According to DFT (r2SCAN), Au3S3TaTe in R3m has an effective mass of electrons of 0.25 m_e.
At the HLE16 level, Zn2Hg3Te5 in I-4m2 shows an effective mass of electrons of 0.05 m_e.
According to DFT (PBEsol), AsS2Y in Cm has an effective mass of electrons of 0.45 m_e.
According to DFT (PBEsol), CdKP in P63/mmc has an effective mass of electrons of 0.05 m_e.
At the DFT (r2SCAN) level, Bi2In2OS5 in P1 shows an effective mass of electrons of 0.58 m_e.
At the r2SCAN+D3(BJ)-ATM level, CsInBiH in P3m1 (remark: doubtful: the gap is so narrow that the bands may be inverted) shows an effective mass of electrons of 0.03 m_e.
At the MGGAC level, Ba3As2P4N8O6 in P-1 shows an effective mass of electrons of 0.68 m_e.
According to LMBJ, AuGaZr in F-43m has an effective mass of electrons of 0.44 m_e.
At the hybrid DFT (HSE06) level, AuIn2LaO6 in P-1 (remark: doubtful) shows an effective mass of electrons of 1.30 m_e.
According to TASK, Cs2PbBr3I in I4mm has an effective mass of electrons of 0.29 m_e.
At the hybrid DFT (HSE06) level, MnSe4Zn3 in P-43m shows an effective mass of electrons of 0.17 m_e.
At the DFT (PBEsol) level, CaGa2O4 in Cmcm shows an effective mass of electrons of 0.26 m_e.